DFT results

[PBE] SrLaGaO4 [I4mm]: hole mass (harmonic mean over directions) = 2.211 m_e
[PBEsol] Hf1 O6 Sr2 Zr1 [Cm] (remark: doubtful): hole mass (harmonic mean over directions) = 1.322 m_e
[PBE] Br2 Cl1 Cu1 K2 [P3m1]: hole mass (harmonic mean over directions) = 2.231 m_e
[PBE] Ga3 In1 P4 [R3m], ε_biax = +2.4% in the (11-20) plane, all other strains zero: hole mass (harmonic mean over directions) = 0.193 m_e
[PBE+D3(BJ)] H1 I1 Na2 O1 [Pnma] (remark: doubtful): hole mass (harmonic mean over directions) = 2.786 m_e
[GLLB-SC] Pb6 S5 Se1 [C2/m] (remark: doubtful): hole mass (harmonic mean over directions) = 0.180 m_e
[PBE+D3] beta-silicon nitride, uniaxially strained by +0.75% along [0001]: hole mass (harmonic mean over directions) = 0.969 m_e
[GLLB-SC] ZnZrI6 [R3]: hole mass (harmonic mean over directions) = 0.686 m_e
[PBE] Ca2 In2 O5 [C2/c]: hole mass (harmonic mean over directions) = 0.704 m_e
[PBEsol] Ge1 O8 Si2 Zr1 [Pm]: hole mass (harmonic mean over directions) = 1.720 m_e
[PBEsol] Ge2 N2 O1 [Cc]: hole mass (harmonic mean over directions) = 1.814 m_e
[LDA] Li2LuCl5 [I4/m], -2.25% uniaxial strain along [110], other dimensions held (remark: doubtful): hole mass (harmonic mean over directions) = 1.087 m_e
[PBE+U] Cs2 Li1 O4 V1 [Cmc21], under biaxial strain of +1% in the (001) plane (remark: doubtful): hole mass (harmonic mean over directions) = 7.180 m_e
[r2SCAN] 4H-ZnS [P63mc], +1.5% biaxial strain in the (0001) plane: hole mass (harmonic mean over directions) = 0.454 m_e, energy relative to the unstrained cell = 4.255 meV/atom, mean in-plane stress, positive in tension = 2.412 GPa [lab value: unstrained ZnS (phase not stated): hole mass = 0.59 m_e]
[vdW-DF-C09] Cd1 S2 Zn1 [P3m1]: hole mass (harmonic mean over directions) = 0.459 m_e
[PBEsol+D3(BJ)] Be1 S4 Zn3 [P3m1]: hole mass (harmonic mean over directions) = 0.493 m_e
[PBE+D3] Al2 Ga1 In1 O6 [Cm], uniaxially strained by -2% along [100] (remark: doubtful): hole mass (harmonic mean over directions) = 0.905 m_e
[PBEsol] Na3MnCPO7 [P21/m], +2% uniaxial strain along [001], other dimensions held (remark: doubtful): hole mass (harmonic mean over directions) = 1.951 m_e
[GLLB-SC] C1 Li1 [Immm], under biaxial strain of -2% in the (001) plane: hole mass (harmonic mean over directions) = 1.957 m_e
[TPSS] HgMgSeTe [R3m]: hole mass (harmonic mean over directions) = 0.121 m_e
[r2SCAN] rock-salt lithium bromide [Fm-3m], P = 1 GPa (remark: doubtful): hole mass (harmonic mean over directions) = 0.894 m_e
[PBEsol] cubic perovskite barium titanate, uniaxially strained by +4.5% along [001] (remark: doubtful): hole mass (harmonic mean over directions) = 1.162 m_e
[r2SCAN] C2 Sn1 Zr1 [P-4m2]: hole mass (harmonic mean over directions) = 0.542 m_e
[r2SCAN] Al1 Ga2 N4 Sc1 [P3m1]: hole mass (harmonic mean over directions) = 0.599 m_e